When transition state 2 in the aqueous-phase scission of the Ge-Ge bond of Ge(GeH3)(OH)2-GeH3, a cluster model of Ge, by the HF2⁻ anion (2 further explicit waters, etchant at 1 mol/L, direct path with no adduct; at this point: 3 H transfers) is calculated with ωB97M-V/SMD//B3LYP-D4, the intrinsic atomic orbital charge on the central Ge is 1.34 e and the intrinsic atomic orbital charge on the leaving Ge is -0.09 e.
When the intermediate in the aqueous cleavage of the Ge-Si bond of GeH3-SiH3 (a cluster model of SiGe) by OH⁻ with N(CH3)4⁺ (3 further explicit waters, etchant at 1 mol/L, its parts already together, direct path with no adduct; at this point: with the bond broken and a new group on the center) is calculated with ωB97M-V/SMD//B3LYP-D4, the intrinsic atomic orbital charge on the central Ge is 0.80 e, the intrinsic atomic orbital charge on the leaving Si is -0.29 e and the Ge-O Wiberg bond order (new bond) is 0.73.
We ran ωB97M-V/SMD//B3LYP-D4 on the third transition state in the aqueous cleavage of the Ge-Ge bond of Ge(GeH3)2(OH)-GeH3 (a cluster model of germanium) by water (helped by NH3) (3 further explicit waters, etchant at 1 mol/L, associative path; at this point: H transfer) and found that its intrinsic atomic orbital charge on the central Ge is 0.89 e and its intrinsic atomic orbital charge on the leaving Ge is -0.07 e.
We ran ωB97M-V/SMD//B3LYP-D4 on the third transition state in the aqueous oxidation of the Ge-Ge bond of Ge(OH)F2-GeH3 (a cluster model of germanium) by peracetic acid (3 further explicit waters, etchant at 1 mol/L, multistep oxidation; at this point: Ge-O forms, O-O breaks and 2 H transfers) and found that its intrinsic atomic orbital charge on the central Ge is 1.03 e, its intrinsic atomic orbital charge on the leaving Ge is 0.82 e and its Ge-O Wiberg bond order (forming bond) is 0.28.